Simulation summary

PBEsol+SOC predicts that Pt7Co (Fm-3m) (on the lattice of Ru7Co) has a calculated band gap of 0.00 eV.

HSE06 predicts that BaBe<sub>2</sub>MgB<sub>2</sub>O<sub>6</sub>F<sub>2</sub> (P-3, No. 147) has a calculated band gap of 8.16 eV.